Computed values

Ga2ScAlO6 (space group R3, no. 146); DFT-PBEsol; formation energy: -2.64 eV/atom
NaZrAl4 (space group Pm, no. 6); PET-MAD-S 1.6 (machine-learned potential); shear modulus (Hill average): 23.57 GPa; Young's modulus (Hill average): 63.32 GPa
cubic perovskite RbNiF3; DFT-PBE (remark: doubtful); hole mass (harmonic mean over directions): 9.242 m_e
Pb2CaI6 (space group P3m1); rev-vdW-DF2; hole mass (harmonic mean over directions): 1.034 m_e